RPBE//r²SCAN+rVV10 run on monolayer H-terminated Si(111) (one H per top Si atom) after uptake of a further 1.7 H atoms per nm², removal of one surface atom as SiH4(g), 1.15 nm² supercell (remark: not checked against measurements; a rebuilt layer, which a real surface needn't reach; an upper bound) finished: E_rem, lowest value among the sites found, any ligands sourced from the surface = 2.88 eV
RPBE//r²SCAN+rVV10 run on O-covered Cu(100) at a coverage of 3.9 O atoms/nm², starting from the clean surface, removal of one surface atom as CuO(g), 1.01 nm² supercell (remark: not checked against measurements; an upper bound) finished: E_rem, lowest value among the sites found, any ligands sourced from the surface = 4.74 eV